DFT results

1. HgPbCl6 in R-3, on the lattice of HgSnCl6: r2SCAN (remark: doubtful) relative permittivity ε_r (electronic contribution, averaged over directions) 5.356, n_avg (long-wavelength limit, mean over directions) 2.314
2. ordered Ga0.75In0.25N in R3m, no. 160: r2SCAN+D3(BJ)-ATM (remark: doubtful) relative permittivity ε_r (electronic contribution, averaged over directions) 6.250, n_avg (long-wavelength limit, mean over directions) 2.500
3. chalcopyrite lithium selenogallate: SOGGA relative permittivity ε_r (electronic contribution, averaged over directions) 5.976, n_avg (long-wavelength limit, mean over directions) 2.445, n_e − n_o 0.101
4. BiLaRb2S3Te in Pm, no. 6: PBEsol relative permittivity ε_r (electronic contribution, averaged over directions) 6.590, n_avg (long-wavelength limit, mean over directions) 2.567
5. lead metatantalate in P4/mmm, no. 123, uniaxial [001] strain of +2.25%, laterally clamped: PBEsol relative permittivity ε_r (electronic contribution, averaged over directions) 6.131, n_avg (long-wavelength limit, mean over directions) 2.476, n_e − n_o -0.088
6. gallium monophosphide in P42/mnm, no. 136: PBEsol (remark: doubtful) relative permittivity ε_r (electronic contribution, averaged over directions) 10.02, n_avg (long-wavelength limit, mean over directions) 3.165; vs experimental value: GaP (F-43m): refractive index = 3.45 (300 K); GaP (cubic, F-43m): electronic permittivity = 9.11
7. zinc-blende beryllium monosulfide, 4.5 GPa: r2SCAN relative permittivity ε_r (electronic contribution, averaged over directions) 5.011, n_avg (long-wavelength limit, mean over directions) 2.239, n_e − n_o 0.000
8. As3PSi2Sr2 in C2, no. 5: PBEsol (remark: doubtful) relative permittivity ε_r (electronic contribution, averaged over directions) 11.19, n_avg (long-wavelength limit, mean over directions) 3.345
9. Ga2InN5Sc2 in C2/m, no. 12: PBEsol relative permittivity ε_r (electronic contribution, averaged over directions) 9.195, n_avg (long-wavelength limit, mean over directions) 3.032
10. KNa2VSe4 in I-42m: PBEsol (remark: doubtful) relative permittivity ε_r (electronic contribution, averaged over directions) 5.708, n_avg (long-wavelength limit, mean over directions) 2.389
11. diphosphorus trisulfide in Pnma, no. 62: r2SCAN+D3(BJ) (remark: doubtful) relative permittivity ε_r (electronic contribution, averaged over directions) 10.31, n_avg (long-wavelength limit, mean over directions) 3.210
12. AgCaO4Sb in I-4, no. 82: PBEsol (remark: doubtful) relative permittivity ε_r (electronic contribution, averaged over directions) 3.495, n_avg (long-wavelength limit, mean over directions) 1.870
13. BCuS2 in P21, no. 4: PBEsol (remark: doubtful) relative permittivity ε_r (electronic contribution, averaged over directions) 9.950, n_avg (long-wavelength limit, mean over directions) 3.154
14. Cs2HfCl2I4 in C2/m: r2SCAN+D3(BJ) relative permittivity ε_r (electronic contribution, averaged over directions) 3.606, n_avg (long-wavelength limit, mean over directions) 1.899
15. Ba4Po3Te in Pm-3m, no. 221: PBEsol relative permittivity ε_r (electronic contribution, averaged over directions) 6.913, n_avg (long-wavelength limit, mean over directions) 2.629, n_e − n_o 0.000
16. BrCdCl2K in P4/mmm, no. 123: GAM relative permittivity ε_r (electronic contribution, averaged over directions) 3.155, n_avg (long-wavelength limit, mean over directions) 1.776, n_e − n_o 0.070
17. ordered Mg0.5Hg0.5S in Pmc21, no. 26: r2SCAN relative permittivity ε_r (electronic contribution, averaged over directions) 5.483, n_avg (long-wavelength limit, mean over directions) 2.342
18. H2IRbS in Pmma, no. 51: PBEsol relative permittivity ε_r (electronic contribution, averaged over directions) 2.797, n_avg (long-wavelength limit, mean over directions) 1.673
19. GeMg2O6Si in C2/m, no. 12: r2SCAN+D3(BJ)-ATM relative permittivity ε_r (electronic contribution, averaged over directions) 3.411, n_avg (long-wavelength limit, mean over directions) 1.847
20. O6SeTe in R-3, no. 148: LDA (remark: doubtful) relative permittivity ε_r (electronic contribution, averaged over directions) 6.123, n_avg (long-wavelength limit, mean over directions) 2.474
21. dimagnesium silicate in P-3m1, no. 164, +3.6% uniaxial strain parallel to [11-20]: LDA relative permittivity ε_r (electronic contribution, averaged over directions) 2.825, n_avg (long-wavelength limit, mean over directions) 1.681; vs experimental value: unstrained Mg2SiO4 (olivine): refractive index = 1.651 (at 589 nm, mean index)
22. Mg2S4Si in Fd-3m, no. 227: PBEsol (remark: doubtful) relative permittivity ε_r (electronic contribution, averaged over directions) 6.031, n_avg (long-wavelength limit, mean over directions) 2.456
23. Bi2O6S in Ccce, no. 68: r2SCAN relative permittivity ε_r (electronic contribution, averaged over directions) 4.801, n_avg (long-wavelength limit, mean over directions) 2.191
24. Cl6CsFrTi in F-43m, no. 216: PBEsol relative permittivity ε_r (electronic contribution, averaged over directions) 3.310, n_avg (long-wavelength limit, mean over directions) 1.819, n_e − n_o 0.000
25. AlAs2Ga2P in I-4m2, no. 119: SG4 (remark: doubtful) relative permittivity ε_r (electronic contribution, averaged over directions) 11.37, n_avg (long-wavelength limit, mean over directions) 3.371
26. CsFrH2Pt in Cmcm, no. 63: r2SCAN relative permittivity ε_r (electronic contribution, averaged over directions) 4.608, n_avg (long-wavelength limit, mean over directions) 2.147
27. CdMgSSe in Pm, no. 6: r2SCAN relative permittivity ε_r (electronic contribution, averaged over directions) 4.835, n_avg (long-wavelength limit, mean over directions) 2.199
28. HgMg3S2Se4Zn2 in P1, no. 1: PBEsol relative permittivity ε_r (electronic contribution, averaged over directions) 6.165, n_avg (long-wavelength limit, mean over directions) 2.483
29. Cl5NbRb2Se in I4mm, no. 107, 4 GPa: HLE16 relative permittivity ε_r (electronic contribution, averaged over directions) 3.548, n_avg (long-wavelength limit, mean over directions) 1.884
30. KNa3O10S4 in Pm, no. 6: PBEsol relative permittivity ε_r (electronic contribution, averaged over directions) 2.437, n_avg (long-wavelength limit, mean over directions) 1.561
31. Br4Cl4Cs3Fr in Amm2, no. 38: PBEsol relative permittivity ε_r (electronic contribution, averaged over directions) 3.314, n_avg (long-wavelength limit, mean over directions) 1.820
32. AlBaH6Na in F-43m, no. 216: LDA relative permittivity ε_r (electronic contribution, averaged over directions) 4.209, n_avg (long-wavelength limit, mean over directions) 2.051, n_e − n_o 0.000